perovskite cell of 8 CaTiO₃ units with co-substitution of 6 Ca by Sr and 6 Ti by Zr, SG P1, 1 SQS cell, unstressed by r²SCAN+rVV10 (remark: not checked against measurements) => effective coordination number (ECoN) of Sr 8.5, largest strontium shift from the ideal position 0.24 Å, average bond length at the Zr sites 2.088 Å, shortest bond distance involving zirconium 2.044 Å, effective coordination number (ECoN) of Zr 6, largest zirconium shift from the ideal position 0.07 Å